α-cristobalite SiO2(101) with 4.9 Si-H per nm², etch step (*O)3SiH + HF(g) → (*O)3SiF + H2(g) (HF replacing H), 1.63 nm² cell
functional: HSE06-D3(BJ)//r²SCAN+rVV10
remark: not checked against measurements
adsorption energy before reaction (negative if bound): -0.26 eV
reaction energy (from the separated reactants to the separated products): -1.33 eV
reaction energy (from the separated reactants to the adsorbed products, before desorption): -1.40 eV
desorption energy of the gaseous product: 0.08 eV

Si(100)-2×1 with the dangling bond of every dimer atom saturated by one F, etch step (*Si)2(*SiF)SiF + HF(g) → (*Si)2SiF2 + *SiHF (HF breaking the Si-Si dimer bond; biaxially strained by +2%), 1.23 nm² cell
functional: HSE06-D3(BJ)//r²SCAN+rVV10
remark: not checked against measurements
adsorption energy before reaction (negative if bound): -0.22 eV
reaction energy (from the separated reactants to the product): -1.50 eV